Cl on O's site next to N on O's site in monoclinic ZrO2 (space group P21/c) (charge -1, spin 1/2, on the O site with 4 Zr at a mean 2.21 Å and the O site with 3 Zr at a mean 2.09 Å, about C1 symmetry, nucleus: Zr with 7 O at 2.04 to 2.31 Å, 3.27 Å from the atom with the most spin) was studied in DD-PBE0 on HSE06 geometries (remark: not checked against measurements), where its e²qQ/h (⁹¹Zr) equals -20.1 MHz.